DFT results

an isolated pair of neutral Si and K atoms, lowest electronic state found, positive if the K end is positive | scalar-relativistic r²SCAN | dipole moment (1.6 Å apart): 6.16 D | dipole moment (1.8 Å apart): 6.40 D | dipole moment (2 Å apart): 6.64 D | dipole moment (2.2 Å apart): 6.35 D | dipole moment (2.4 Å apart): 7.42 D | dipole moment (2.6 Å apart): 8.21 D
indium–antimony neutral-atom pair in isolation, lowest-energy state found, separate α and β spatial orbitals | scalar-relativistic LDA (remark: unlike r2SCAN's) | net number of unpaired spins (2.2 Å apart): 0.00
GaCl2⁻ + SiCl3 channel of dissociative attachment to Ga(SiCl3)Cl2 in the gas phase | B2GP-PLYP-D3(BJ)//ωB97X-D3(BJ) (remark: not checked against measurements) | thermochemical threshold energy at 0 K: -0.14 eV
Mo(100) + 10.1 Cl/nm² (adsorbed on the bare surface), lateral cell area of 0.79 nm² | r²SCAN+rVV10 (remark: r2SCAN+rVV10's magnetism here may be an artefact) | mean Bader charge (added Cl bonded to 2 Mo): -0.54 e | mean Cl-Mo bond length (added Cl bonded to 2 Mo): 2.424 Å
Hf/GaS monolayer with one upper-face S monovacancy (one Hf atom, no substrate), at the top of the penetration barrier | r²SCAN+rVV10 | deformation energy of the sheet: 2.35 eV
gas-phase dissociative electron attachment e⁻ + Si(NEtMe)(OMe)2 → Si(NEtMe)(OMe) + OCH3⁻ | ωB97M-V//ωB97X-D3(BJ) (remark: not checked against measurements) | thermochemical threshold energy at 0 K: 1.12 eV
Cl substituting for Si at the coincidence interface of B20 CoSi(001) with bcc Ta(110), one impurity atom per 1.15 nm², near-coincidence match of 6:15 surface cells, in-plane rotation 1°, misfit accommodated by straining the tantalum 2.7% and -3.2% | DFT-r2SCAN (remark: this method missed its lab check; an idealized interface, with no sites tried inside the Ta; the host has moments that may be an artifact; the interface was relaxed in a higher electronic state; the conductor would break within itself first) | Rice-Wang change in the work of separation per solute atom (negative if embrittling) (solute on the CoSi fracture surface): -2.64 eV | change in the work of separation per area (solute on the CoSi fracture surface): -0.37 J/m²
aqueous cleavage of the Si-O bond of Si(CH2NH2)(OH)2-OSiH3 (a cluster model of a low-k film or a silane's monolayer) by acid hydrolysis with H3O⁺, 3 extra explicit H2O, [etchant] = 1 M, associative pathway | LC-ωPBE-D3(BJ)/SMD//B3LYP-D4 (remark: this method missed its lab check) | Gibbs energy of the reactant complex relative to the separated reactants (25 °C): -57.1 kJ/mol | Gibbs energy of the intermediate relative to the separated reactants (adduct, 25 °C): 8.6 kJ/mol | Gibbs energy of the product complex relative to the separated reactants (25 °C): -43.5 kJ/mol
CH4/Ni(111) | rev-vdW-DF2 (remark: this method missed its lab check on binding energies) | harmonic free energy of adsorption at 10 Pa (200 °C): 0.67 eV | harmonic free energy of adsorption at 10 Pa (300 °C): 0.82 eV | harmonic free energy of adsorption at 10 Pa (400 °C): 0.97 eV
gaseous RuOBr, name: bromooxoruthenium | B2GP-PLYP-D3(BJ)//ωB97X-D3(BJ) (remark: a ground state's spin is unsure) | electronic energy of the doublet relative to the quartet: 0.06 eV
gaseous i-C3F7OCH3, name: heptafluoroisopropyl methyl ether | r²SCAN-D4//ωB97X-D3(BJ) | adiabatic ionization energy: 10.31 eV
Hf(NMe2)4 adsorbed on AlN(0001), with NH2 on three in four of the top Al atoms and NH3 on the rest, coverage 1.00 per nm², intact | r²SCAN+rVV10 (remark: the slab has an unscreened polarization field) | net Bader charge on the adsorbate: 0.00 e | vacuum level shift on adsorption: -0.01 eV
a-InGaZnO (In:Ga:Zn = 2:2:1), O atom (bonded to 2 In and 1 Zn at 1.98 to 2.06 Å), undefected host, quenched structure no. 2 | r²SCAN with semicore states (remark: such values missed their lab check; a learned potential made the glass) | quadrupole coupling C_Q of ¹⁷O: 5.25 MHz
a shorted capacitor of wurtzite Al0.67Sc0.33N (0001) between Pt(111) electrodes, 6 cation planes thick, ordered alloy with zigzag chains of the rarer cation, fcc Pt strained to fit the film, abrupt single-domain model | r²SCAN+rVV10 (remark: not checked against measurements; the film is so thin that its interfaces distort its middle) | out-of-plane polarization in the film's middle as a share of the bulk's: 103 %
Dy2O3 (space group Ia-3), interstitial nitrogen (N(i)) | G0W0 from r²SCAN + r²SCAN relaxation energies (remark: a lower state may be missing; the host's gap may be too narrow; not converged with the cell's size; not checked against measurements; 4f levels left out) | transition level above valence band (+3/+2): 0.69 eV | transition level above valence band (0/-1): 3.15 eV
Y5Ge4 (space group Cmce), r²SCAN geometry, b < c < a setting | r²SCAN+SOC + Boltzmann transport with a constant relaxation time (remark: the same calculation in r2SCAN missed its lab check on Hall coefficients for a constant mean free path; so anisotropic that a polycrystal's value can lie far from the mean) | ordinary weak-field Hall coefficient at 295 K (negative if electron-like) (field along a): 15.7 ×10⁻¹⁰ m³/C | ordinary weak-field Hall coefficient at 295 K (negative if electron-like) (field along b): 2.79 ×10⁻¹⁰ m³/C | ordinary weak-field Hall coefficient at 295 K (negative if electron-like) (field along c): 7.74 ×10⁻¹⁰ m³/C | ordinary weak-field Hall coefficient at 295 K (negative if electron-like) (averaged over directions): 8.76 ×10⁻¹⁰ m³/C
rhombohedral perovskite LaAlO3, nitrogen substituting for oxygen (N(O)), most favourable atomic arrangement for each defect charge | DFT-r2SCAN (remark: rough, as the host's stress is far from linear; not checked against measurements) | lowest principal value of the elastic dipole (positive if it expands the crystal) (charge +3, Fermi level at the valence band top): 10.7 eV | middle principal value of the elastic dipole (positive if it expands the crystal) (charge +3, Fermi level at the valence band top): 11.4 eV | highest principal value of the elastic dipole (positive if it expands the crystal) (charge +3, Fermi level at the valence band top): 29.6 eV
SrTl2 (space group P63/mmc), DFT-r2SCAN optimised crystal structure | DFT-r2SCAN | ballistic conductance per area (across the (0001) plane): 0.152 ×10¹⁵ S/m² | ballistic conductance per area (across the (10-10) plane): 0.162 ×10¹⁵ S/m² | ballistic conductance per area (across the (11-20) plane): 0.164 ×10¹⁵ S/m² | ballistic conductance per area (across the (10-11) plane): 0.162 ×10¹⁵ S/m²
bare W(110) surface versus an amorphous Si3N4 surface with 4.3 NH2 per nm² and 4.3 NH per nm², initial uptake of Si2Cl6 after the inhibitor (dimethylamino)trimethylsilane (100 Pa; a layer with a one-molecule gap in each cell wherever it stays), precursor partial pressure 10 Pa | transition-state theory on optB88-vdW//r²SCAN+rVV10 (no better than guessing on published processes) (remark: r2SCAN+rVV10 missed its lab check on sticking probabilities; first steps on ideal surfaces, not a film's selectivity; one patch of a glass that a learned potential made; the slab has a lower form; this approach missed its lab check on selectivity; uptake on W(110) may be too high) | log10 of the uptake rate on W(110) over that on Si3N4 (250 °C): 0.9 | log10 of the uptake rate on W(110) over that on Si3N4 (400 °C): 2.1 | log10 of the uptake rate on W(110) over that on Si3N4 (550 °C): 1.0
amorphous InGaZnO4, O atom (bonded to 1 In, 1 Ga and 1 Zn; 2.93 Å from the defect) at an O vacancy (charge +2; the missing O was bonded to 1 In, 2 Ga and 1 Zn; nearest metals Ga at 2.2 Å, Ga at 2.2 Å, In at 2.3 Å, Zn at 2.7 Å and In at 3.3 Å) | DFT-r2SCAN (remark: such values missed their lab check; a learned potential made the glass) | quadrupole coupling C_Q of ¹⁷O: 3.98 MHz | field-gradient asymmetry η: 0.39
gas-phase protolysis MnCp2 + N2H4 → Mn(NH2NH)Cp + CpH | ωB97X-D3(BJ) (remark: a ground state's spin is unsure) | reaction entropy at 298 K and 1 bar: 39.3 J/(mol K) | zero-point contribution to the reaction enthalpy: -5.1 kJ/mol
gaseous CuCl2⁺, singlet, rearranged, cation of: copper dichloride | ωB97X-D3(BJ) | shortest Cu-Cl distance: 2.357 Å | Cl-Cu-Cl angle: 48 degrees
gas-phase reaction SiH3(iBu) → SiH2 + isobutane | PBE0-D3(BJ) | reaction enthalpy at 298 K: 231.5 kJ/mol | reaction entropy at 298 K and 1 bar: 142 J/(mol K)
surface reaction Nb(CO)4_ads → Nb(CO)3_ads + CO_ads on NbSi2(10-12), Si termination | r²SCAN+rVV10//rev-vdW-DF2 (remark: this method puts whole depositions too far uphill; the surface itself rearranges) | reaction energy (each species adsorbed separately): -0.37 eV